DFT results

* Hf5Hg4Al (P4/mmm): MS-B86bl heat of formation -0.2 eV/atom